Formula; Space group; Case; Method; As Bader charge q (ground state) [e]; Δq_Bader(As) relative to the pristine bulk [e]
zinc-blende GaAs; F-43m; Pt_i center, charge 0, atom: As with 4 Ga at 2.43 to 2.63 Å and 1 Pt at 2.51 Å, 2.5 Å from the defect; r2SCAN meta-GGA; -0.57; 0.10